When one V atom on suspended single-layer 1H-MoS$_2$ with a vacancy cluster of one Mo plus its six nearest-neighbour S atoms (adsorption geometry, 74-atom sheet under periodic boundary conditions) is calculated with r²SCAN+rVV10, the highest occupied level relative to vacuum on the atom side is -5.88 eV and the lowest unoccupied level relative to vacuum on the atom side is -5.58 eV.

When a surface O atom (bonded to Si, and to Hf of the adsorbate; 0.4 Å below the adsorbate-free surface's top heavy atom) beside the adsorbed product of the step O-Hf(C5H5)(NMe2)2* + H2O → O-Hf(NMe2)2(OH)* + CpH (earlier: HfCp(NMe2)3 binds at O-H and loses NMe2 as HNMe2) on α-cristobalite SiO$_2$ (101) with silanol number α$_{OH}$ = 4.9 nm⁻² (single silanols) (surface concentration Γ = 0.61 nm⁻²) is calculated with r²SCAN on r²SCAN+rVV10 geometries (remark: the product may have lower forms), the Bader effective charge of oxygen in the ground state is -1.46 e and the QTAIM charge of O in the presence of the core hole, including the hole's charge is -0.83 e.

We ran RPBE//rev-vdW-DF2 on TaCl3 adsorbed on N-terminated ε-TaN(10-11) (remark: the same calculation in rev-vdW-DF2 missed its lab check; may be bound too weakly, as this method favours another spin) and found that its E$_{ad}$ (negative = bound) is -4.17 eV and its E$_{form}$ (ref. Ta(s), HCl(g), H$_2$(g)) is -4.36 eV.

When an O atom (bonded to 4 Zn; 3.14 Å from the defect) at interstitial H (charge +1; as a hydroxyl; nearest metals Ga at 2.4 Å, Zn at 2.5 Å, Zn at 2.5 Å, Zn at 2.6 Å and Zn at 2.8 Å) in a-GaZnO (Ga:Zn = 1:2) is calculated with LAK on r²SCAN geometries (remark: such values missed their lab check; a learned potential made the glass; includes a lasting rearrangement of the glass), the ¹⁷O quadrupolar coupling constant C_Q is -1.87 MHz.

When a surface Rh atom (bonded to H and 9 Rh, and to Si of the adsorbate; 0.1 Å above the adsorbate-free surface's top heavy atom; one of 3 alike) beside reacted SiH4 (split into SiH (on Rh) and 3 × H (on Rh)) on adsorbate-free Rh(111) (surface concentration Γ = 1.01 nm⁻²) is calculated with r²SCAN on r²SCAN+rVV10 geometries (remark: other products may be lower), the Bader effective charge of rhodium in the ground state is -0.33 e and the QTAIM charge of Rh in the presence of the core hole, including the hole's charge is -0.37 e.

We ran r²SCAN with semicore states on an O atom (bonded to 1 In and 3 Zn at 1.98 to 2.15 Å) in In-Ga-Zn oxide (amorphous, 5:1:6 metal atomic ratio) (sample 2, generated by quenching, no defect introduced) (remark: such values missed their lab check; a learned potential made the glass) and found that its ¹⁷O quadrupolar coupling constant C_Q is 1.03 MHz.

We ran rev-vdW-DF2//r²SCAN+rVV10 on the reaction HBpin → B(pin)* + H* (HBpin = pinacolborane) on clean molybdenum (110) surface (1.12 nm² supercell) (remark: not checked against measurements) and found that its reaction energy to the adsorbed products, relative to the separated reactants is -2.00 eV.

When the dissociation of adsorbed CO$_2$ into adsorbed CO and O on O-precovered Ru(0001) (11.8 O atoms per nm²) (surface cell area 1.02 nm²) is calculated with optB88-vdW//rev-vdW-DF2 (remark: the same calculation in rev-vdW-DF2 missed its lab check on clean surfaces' barriers; it binds differently on the clean surface), the change in apparent activation energy relative to the clean surface, both measured from the gas phase is 1.37 eV.

We ran rev-vdW-DF2 with spin-orbit coupling on a 4-layer MoS$_2$ slab with the stacking sequence AbA BcB AbA BcB (bottom-up stacking notation, uppercase anions, clamped-ion calculation with symmetric dual-gate doping and 300 K carriers) (remark: not checked against measurements) and found that its fraction of carriers in layer 1 from the bottom at an electron density of 0.3×10¹³ cm⁻² is 0.17, its fraction of carriers in layer 2 from the bottom at an electron density of 0.3×10¹³ cm⁻² is 0.29, its fraction of carriers in layer 3 from the bottom at an electron density of 0.3×10¹³ cm⁻² is 0.40, its fraction of carriers in layer 4 from the bottom at an electron density of 0.3×10¹³ cm⁻² is 0.14, its fraction of carriers in layer 1 from the bottom at an electron density of 1×10¹³ cm⁻² is 0.20 and its fraction of carriers in layer 2 from the bottom at an electron density of 1×10¹³ cm⁻² is 0.27.

We ran harmonic transition-state theory on rev-vdW-DF2 on the formation of CH$_3$NCH* and H* from CH$_3$NCH$_2$* on the Mo/N-terminated β-Mo$_2$N(001) slab (remark: this method missed its lab check on barriers) and found that its base-10 logarithm of the forward reaction rate constant in s⁻¹ at 200 °C is 10.1, its base-10 logarithm of the forward reaction rate constant in s⁻¹ at 300 °C is 10.6, its base-10 logarithm of the forward reaction rate constant in s⁻¹ at 400 °C is 11.0, its log10 of the backward rate constant in site⁻¹ s⁻¹ at 300 °C and unit coverages is 8.5 and its log10 of the reactive sticking probability at 300 °C is 0.0.

We ran r²SCAN on a Ga atom (bonded to 4 O; 2.37 Å from the defect) at an O vacancy holding one H (charge -1; as H on metal; the missing O was bonded to 1 In, 1 Ga and 2 Zn; nearest metals Zn at 1.4 Å, Ga at 1.6 Å, Zn at 2.3 Å, In at 2.4 Å and Ga at 3.4 Å) in In-Ga-Zn oxide (amorphous, 1:3:2 metal atomic ratio) (remark: not checked against measurements; a learned potential made the glass; it may ionize in a larger cell; metals trap two of the electrons, and in HSE06 such forms are almost never as stable as charge +1; without the cell's charged background, about 0.2 eV higher per unit of positive charge; with the core hole its sign may differ) and found that its initial-state Ga 1s binding energy relative to the average for gallium in the defect-free film is 0.19 eV and its ΔE$_B$(Ga 1s, initial state) with respect to the same site in the defect-free cell is -0.08 eV.

We ran binary-encounter-Bethe (BEB) theory on Hartree-Fock orbitals with an ωB97M-V threshold on gaseous Ir(C5Me5)(C2H4) (name: (ethylene)(pentamethylcyclopentadienyl)iridium) (remark: not checked against measurements; Hartree-Fock's electronic state may differ from DFT's) and found that its total electron ionization (EI) cross-section maximum is 35.5 Å² and its peak position of the electron-impact ionization cross section is 74 eV.

We ran HSE06 on r²SCAN geometries on an O atom (bonded to 2 In and 2 Zn; 2.94 Å from the defect) at interstitial H (charge -1; as a hydroxyl; nearest metals In at 2.3 Å, In at 2.5 Å, Zn at 2.5 Å, In at 2.6 Å and In at 2.8 Å) in In-Ga-Zn oxide (amorphous, 4:2:3 metal atomic ratio) (remark: such values missed their lab check; a learned potential made the glass; metals trap two of the electrons, and in HSE06 such forms are almost never as stable as charge +1) and found that its ¹⁷O quadrupolar coupling constant C_Q is 3.26 MHz.

When SiCl$_2$OC(CH$_3$)(CHC(CH$_3$)(O))_ads → acac_ads + SiCl$_2$_ads on PtSi(011) (Si termination, b < a < c) (acac: acetylacetonate) is calculated with RPBE//rev-vdW-DF2 (remark: the barrier may be far too high, as the path may not begin at the reactant's lowest pose), the energy barrier for the surface reaction from the adsorbed initial state is 1.61 eV.

We ran GGA-PBEsol on polar orthorhombic (Pca21) ZrO$_2$ with Zn on 3.12% of the cation sites and compensating vacancies on 1.56% of the O sites (single-domain (111) epitaxial film at 0% in-plane biaxial strain, single Zr$_{31}$ZnO$_{63}$ SQS, 1 ∥ long axis, 3 ∥ polarization defined relative to the fluorite phase) (remark: not checked against measurements) and found that its elastic stiffness C$_{11}$ is 337 GPa, its elastic stiffness C$_{22}$ is 357 GPa, its elastic stiffness C$_{33}$ is 357 GPa, its elastic stiffness C$_{23}$ is 122 GPa, its elastic stiffness C$_{13}$ is 106 GPa and its elastic stiffness C$_{12}$ is 132 GPa.

We ran ωB97M-V//PBE0-D3(BJ) on gaseous [V(OH)4]2 (remark: a ground state's spin is unsure) and found that its triplet → BS singlet spin-state energy ΔE is 0.2 kJ/mol.